Computed values

TASK predicts that a •As≡Ga3 dangling bond with an added H, near the interface of HfO2 on GaAs(110) (1.1 Å deep in GaAs from interface 2, the bottom (110) face of GaAs in contact with HfO2) (remark: one site in one model; a metastable level in HSE06; a lower structure may be missing; the passivant doesn't stay bonded at the defect; the defect moves or rebonds away from this site; a nearby site is lower; a lower state of another sort isn't counted; includes a wider rearrangement of the stack; its depth differs with its charge; the same calculation in HSE06 missed its lab check) has a -1/-2 trap level above the GaAs valence band edge of 1.45 eV.